First-principles data

compound; space group; functional; result
Sr4BiO7; P21; HSE06 hybrid DFT; "HSE06 BTE mean free path Λ50 at 50% thermal conductivity accumulation at room temperature 20.5 nm; proportion of heat-carrying phonon scattering due to 4-phonon interactions at room temperature (Peierls-Boltzmann equation, HSE06 hybrid functional) 6.0 %"
LiCa₂FeN₂; P4₂/mnm; HSE06 hybrid DFT; "HSE06 BTE mean free path Λ50 at 50% thermal conductivity accumulation at room temperature 22.9 nm; proportion of heat-carrying phonon scattering due to 4-phonon interactions at room temperature (Peierls-Boltzmann equation, HSE06 hybrid functional) 8.2 %"
Sc₂GaTe; Cmcm; HSE06 hybrid DFT; "HSE06 BTE mean free path Λ50 at 50% thermal conductivity accumulation at room temperature 28.3 nm; proportion of heat-carrying phonon scattering due to 4-phonon interactions at room temperature (Peierls-Boltzmann equation, HSE06 hybrid functional) 10.0 %"
SrLaMgRuO₆; Pc; HSE06 hybrid DFT; "HSE06 BTE mean free path Λ50 at 50% thermal conductivity accumulation at room temperature 51.3 nm; proportion of heat-carrying phonon scattering due to 4-phonon interactions at room temperature (Peierls-Boltzmann equation, HSE06 hybrid functional) 6.2 %"
Ba₃FeNb₂O₉; P3̄m1; HSE06 hybrid DFT; "HSE06 BTE mean free path Λ50 at 50% thermal conductivity accumulation at room temperature 21.3 nm; proportion of heat-carrying phonon scattering due to 4-phonon interactions at room temperature (Peierls-Boltzmann equation, HSE06 hybrid functional) 3.5 %"
Sc₇In₃N₂; Cmmm; HSE06 hybrid DFT; "HSE06 BTE mean free path Λ50 at 50% thermal conductivity accumulation at room temperature 49.8 nm; proportion of heat-carrying phonon scattering due to 4-phonon interactions at room temperature (Peierls-Boltzmann equation, HSE06 hybrid functional) 4.3 %"
ScV2O6; Cm; HSE06 hybrid DFT; "HSE06 BTE mean free path Λ50 at 50% thermal conductivity accumulation at room temperature 5.7 nm; proportion of heat-carrying phonon scattering due to 4-phonon interactions at room temperature (Peierls-Boltzmann equation, HSE06 hybrid functional) 15.6 %; HSE06 lattice thermal conductivity for 50 nm grains normalized to the bulk value at room temperature 82.6 %"
ZrTiF6; Fm-3m; HSE06 hybrid DFT; "HSE06 BTE mean free path Λ50 at 50% thermal conductivity accumulation at room temperature 8.1 nm; proportion of heat-carrying phonon scattering due to 4-phonon interactions at room temperature (Peierls-Boltzmann equation, HSE06 hybrid functional) 34.0 %"
Cu3Nb2O8; P-1; HSE06 hybrid DFT; "HSE06 BTE mean free path Λ50 at 50% thermal conductivity accumulation at room temperature 31.3 nm; proportion of heat-carrying phonon scattering due to 4-phonon interactions at room temperature (Peierls-Boltzmann equation, HSE06 hybrid functional) 7.6 %"
Ag₃V₂O₈; P1̄; HSE06 hybrid DFT; "HSE06 BTE mean free path Λ50 at 50% thermal conductivity accumulation at room temperature 37.8 nm; proportion of heat-carrying phonon scattering due to 4-phonon interactions at room temperature (Peierls-Boltzmann equation, HSE06 hybrid functional) 18.3 %"
double perovskite Ba₂NiWO₆; -; HSE06 hybrid DFT; "HSE06 BTE mean free path Λ50 at 50% thermal conductivity accumulation at room temperature 22.3 nm; proportion of heat-carrying phonon scattering due to 4-phonon interactions at room temperature (Peierls-Boltzmann equation, HSE06 hybrid functional) 7.9 %"
Mn₄Nb₂O₉; P3̄c1; HSE06 hybrid DFT; "HSE06 BTE mean free path Λ50 at 50% thermal conductivity accumulation at room temperature 26.4 nm; proportion of heat-carrying phonon scattering due to 4-phonon interactions at room temperature (Peierls-Boltzmann equation, HSE06 hybrid functional) 10.5 %; HSE06 lattice thermal conductivity for 50 nm grains normalized to the bulk value at room temperature 67.7 %"
zircon-type GdVO₄; -; HSE06 hybrid DFT; "HSE06 BTE mean free path Λ50 at 50% thermal conductivity accumulation at room temperature 35.9 nm; proportion of heat-carrying phonon scattering due to 4-phonon interactions at room temperature (Peierls-Boltzmann equation, HSE06 hybrid functional) 6.0 %"
Sm2Te3; Pnma; HSE06 hybrid DFT; "HSE06 BTE mean free path Λ50 at 50% thermal conductivity accumulation at room temperature 13.2 nm; proportion of heat-carrying phonon scattering due to 4-phonon interactions at room temperature (Peierls-Boltzmann equation, HSE06 hybrid functional) 9.1 %"
NiSeO₄; Cmcm; HSE06 hybrid DFT; "HSE06 BTE mean free path Λ50 at 50% thermal conductivity accumulation at room temperature 27.4 nm; proportion of heat-carrying phonon scattering due to 4-phonon interactions at room temperature (Peierls-Boltzmann equation, HSE06 hybrid functional) 6.0 %"
AgCuHgGeTe₄; I4̄; HSE06 hybrid DFT; "HSE06 BTE mean free path Λ50 at 50% thermal conductivity accumulation at room temperature 89.9 nm; proportion of heat-carrying phonon scattering due to 4-phonon interactions at room temperature (Peierls-Boltzmann equation, HSE06 hybrid functional) 19.8 %"